Simulation summary

formula  symmetry  functional  electronic density of states near the Fermi level (within about 0.2 eV) [states/eV per atom]  Fermi velocity averaged over the Fermi surface [10⁵ m/s]  direction-averaged ωp [eV]  in-plane Drude plasma frequency [eV]  c-axis unscreened plasma energy [eV]  orientationally averaged ρλ figure of merit [10⁻¹⁶ Ω m²]
BaPtCu  P-6m2  r2SCAN  0.361  6.435  4.018  4.546  2.666  19.92